Calculated properties

Compound, Case, Theory, Remark, Valence band maximum below the vacuum level [eV]
Mo2WS3Se3, nanosheet, HSE06 hybrid DFT, doubtful, 6.00